Computed values

Q: What does r²SCAN give for neutral titanium on the iron site (Ti_Fe) (site 2 of 4) in Ti3Fe8Pt (P3m1, no. 156) (calculated in a cell of 36 atoms) (remark: doubtful)?
A: The mean radial shift ⟨Δr⟩ of the defect's first neighbours (negative if inward) is 0.044 Å and the maximum change in position of a host atom is 0.093 Å.

Task: estimate the r2SCAN+D3(BJ) result for indium at the tin position (In_Sn) (site 3 of 3) in TiSn3S6Se2 (P3m1, no. 156) (1 out of 12) (remark: doubtful: the moment doesn't fit the electron count, so bands are partly filled on this k-mesh).
Answer: net spin magnetization integrated over the cell 0.778 μ_B and largest local spin magnetic moment μ_spin 0.183 μ_B

Q: What does HSE06 give for antimony at the phosphorus position (Sb_P) (site 2 of 2) in Cu3P2O8 (R3, no. 146) (1 out of 4) (remark: not the ground state)?
A: The calculated gap between the highest occupied and lowest unoccupied levels is 2.914 eV, the net spin magnetization integrated over the cell is 6 μ_B and the largest local spin magnetic moment μ_spin is 0.768 μ_B.

Task: estimate the PBEsol result for iron at the zinc position (Fe_Zn) (site 3 of 6) in ordered ZnS0.125Se0.875 (P1, no. 1) (1 out of 24).
Answer: net spin magnetization integrated over the cell 4 μ_B and largest local spin magnetic moment μ_spin 3.183 μ_B

Q: What does r²SCAN give for magnesium at the zinc position (Mg_Zn) in ZnAl (P4/mmm, no. 123) (1 out of 16)?
A: The ΔE_sub is 0.02 eV.

Task: estimate the HSE06 result for sulfur at the oxygen position (S_O) in Zr3NbO (Pm-3m, no. 221) (1 out of 8).
Answer: N(E) within ~0.4 eV of EF 0.533 states/eV per atom

Task: estimate the PET-OMat-S (machine-learned potential) result for neutral palladium on the calcium site (Pd_Ca) in CaYRhPd (F-43m, no. 216) (32 atoms per supercell, pure elements as reference).
Answer: formation energy 0.79 eV

Q: What does r²SCAN give for manganese at the cobalt position (Mn_Co) in ScCoAl5 (P4/mmm, no. 123) (1 out of 4)?
A: The a-axis length is 4.116 Å, the c lattice constant is 6.637 Å, the average of the 8 shortest interatomic distances from the doping site is 2.425 Å and the volume change per atom is 0.764 %.

Task: estimate the LDA result for In2Al3PSb4 (Imm2, no. 44).
Answer: calculated largest Eg near the Fermi energy 0.225 eV and calculated gap between the highest occupied and lowest unoccupied levels 0.225 eV

Q: What does PBEsol give for cadmium at the silicon position (Cd_Si) in ilmenite-type ZnSiO3 (1 out of 14)?
A: The net spin magnetization integrated over the cell is 2 μ_B and the largest local spin magnetic moment μ_spin is 0.219 μ_B.

Task: estimate the GAM result for Au substituting for Ta in NiTa2O6 (P42/mnm) (1 in 8).
Answer: net spin magnetization integrated over the cell 8 μ_B and largest local spin magnetic moment μ_spin 1.550 μ_B

Task: estimate the r2SCAN+SOC result for VMo8 (I4/mmm, no. 139).
Answer: N(E) within ~0.2 eV of EF 0.513 states/eV per atom

Task: estimate the MACE-MPA-0+D3(BJ) (machine-learned potential) result for In3Ga5As7Sb (Pm, no. 6).
Answer: E_form -0.20 eV per atom

Q: What does MACE-MPA-0 (machine-learned potential) give for Y6In2C (Fm-3m)?
A: The lowest optical phonon frequency at Γ (imaginary shown as negative) is 34.71 1/cm.

Q: What does SOGGA give for tungsten at the scandium position (W_Sc) (next to 2 As, 3 Sb and 1 Te) in Sc4Sb2AsTe (P2/m, no. 10) (1 out of 16) (remark: doubtful: it includes the strain energy of another functional's geometry)?
A: The ΔE_sub is 4.27 eV.

Task: estimate the PET-OMat-S (machine-learned potential) result for bismuth at the indium position (Bi_In) (site 1 of 6) in AgIn6Au5Sn3 (P1, no. 1) (1 out of 12).
Answer: ΔE_sub 0.43 eV

Task: estimate the HSE06 result for platinum at the iridium position (Pt_Ir) (6-fold site) in Ir3Ni5Si8 (Cm, no. 8) (1 out of 6).
Answer: ΔE_sub 0.33 eV

Task: estimate the r2SCAN+rVV10 result for La2Ir3CoSi4 (P-4m2, no. 115).
Answer: N(E) within ~0.4 eV of EF 0.446 states/eV per atom

Q: What does r²SCAN give for neutral indium on the palladium site (In_Pd) (site 1 of 3) in Mg4Pd3In (P4/mmm, no. 123) (calculated in a cell of 32 atoms)?
A: The N(E) within ~0.4 eV of EF is 0.305 states/eV per atom.

Task: estimate the HISS result for the (100) Ti3GaC surface (P4/mbm, no. 127) (11.6-Å-thick slab).
Answer: N(E) within ~0.2 eV of EF 0.401 states/eV per atom

Q: What does HISS give for ordered In0.875Ga0.125Se (R3m, no. 160)?
A: The me* is 0.15 mₑ.

Q: What does HISS give for the (001) YGaF6 surface (Fm-3m, no. 225) (12.2-Å-thick slab)?
A: The ionization potential (IP) is 11.04 eV.

Task: estimate the MACE-MPA-0 (machine-learned potential) result for ordered K0.25Li1.75O (P-43m, no. 215).
Answer: E_form -1.61 eV per atom

Q: What does r²SCAN give for the (11-20) InGaTe surface (P3m1, no. 156) (6.2-Å-thick slab)?
A: The mean distance to the closest neighbouring atom is 2.843 Å, the slab thickness d between the centres of the outermost atoms is 4.314 Å and the smallest interatomic separation is 2.746 Å.